DFT results

At the HSE06 level, Ag replacing Zr (AgZr) in zirconia (Pca21, No. 29) shows a distance from the Ag atom to its nearest neighbour, O (charge +1) of 1.99 Å, a displacement of the Ag atom from the lattice site (charge +1) of 0.25 Å, a distance from the Ag atom to its nearest neighbour, O (charge 0) of 2.00 Å, a displacement of the Ag atom from the lattice site (charge 0) of 0.28 Å, a distance from the Ag atom to its nearest neighbour, O (charge -1) of 1.99 Å and a displacement of the Ag atom from the lattice site (charge -1) of 0.24 Å.